Calculated properties

Compound  Space group  System  Theory  Result  measured
SrSc2TiS6  No. 12  -  r2SCAN+rVV10  E_form -2.06 eV atom⁻¹  -
Co2ZrGe  No. 225  -  r2SCAN  calculated band-gap energy 0.00 eV  -
Pd3Cd  No. 194  -  r2SCAN  atomic volume 15.9 Å³ per atom  -
Ca4SiO2  No. 99  -  r2SCAN  E_form -2.05 eV atom⁻¹  -
V3Co2Si  No. 227  -  r2SCAN  calculated band-gap energy 0.00 eV  -
MnFeIn2O6  No. 59  -  r2SCAN+U  shear modulus of elasticity 74 GPa; Young modulus 195 GPa  -
Au3SbSe4  No. 2  -  r2SCAN+rVV10  E_form -0.13 eV atom⁻¹  -
Co10AlB3  No. 225  -  r2SCAN  magnetization M 0.90 Bohr magnetons per atom  -
La3HfPt4PbBi3  P-43m  -  r2SCAN  bulk modulus K 91 GPa  -
LaVAl2  R-3m  -  r2SCAN  atomic volume 21.1 Å³ per atom  -
Ru7B3  No. 186  -  isotropic Eliashberg theory in r2SCAN  isotropic Eliashberg Tc (r2SCAN) 11.9 K  superconducting temperature 2.58 K
CoB  Pnma  -  r2SCAN  bulk modulus K 326 GPa  -
MgSc2O4  Fd-3m  -  r2SCAN  mass per unit volume 3.54 g/cm^3; energy above the lowest-energy combination of other phases 45 meV/atom; cohesion energy 6.58 eV atom⁻¹  -
Ni11Ir  P-62m  double counting: fixed, bands: r2scan, kelvin: 600  r2SCAN+DMFT at 600 K with a fixed double counting  magnetic-ion contribution to the states at the poorer edge of the DMFT gap (0 if there is no gap or a wide band sets it) 0.00 %  -
Cr6PdGa4  No. 123  -  r2SCAN  largest local moment 3.20 μB; magnetization 0.00 T; abs(P(EF)) 0.00 %  -
alpha-GeSe  Pnma  -  r2SCAN+rVV10  E_form -0.21 eV atom⁻¹  formation enthalpy -50.3 kJ/mol (298.15 K)